First-principles data

NiSb2 (Pnnm) was studied in r2SCAN meta-GGA, where its G equals 49 GPa and its E-modulus equals 126 GPa.
Ni3TeSe (P21/m) was studied in r²SCAN+rVV10, where its G equals 42 GPa and its E-modulus equals 111 GPa.
Ca3MgSn2O8 (C2/c, no. 15) was studied in r2SCAN meta-GGA, where its G equals 53 GPa and its E-modulus equals 139 GPa.
Within r2SCAN meta-GGA, La4WSi5O18 (P1, no. 1) is found to have a G of 23 GPa and an E-modulus of 63 GPa.
Within r2SCAN meta-GGA, Ta6Al7 (R-3m, no. 166) is found to have a G of 103 GPa and an E-modulus of 257 GPa.
NiCuSb2 (Pmma, no. 51) was studied in r2SCAN meta-GGA, where its G equals 41 GPa and its E-modulus equals 108 GPa.
Within r²SCAN+rVV10, NaInSn2 (P212121, no. 19) is found to have a G of 21 GPa and an E-modulus of 52 GPa.
α-EuB2O4 was studied in r2SCAN meta-GGA, where its G equals 38 GPa and its E-modulus equals 98 GPa.